Calculated properties

formula & space group & case & functional & substitution energy [eV] \\
\hline
Ba2Ir3O8 & C2/m & Cl substituting for O (site 2 of 3), 1 of 16 replaced & r²SCAN & 1.1 \\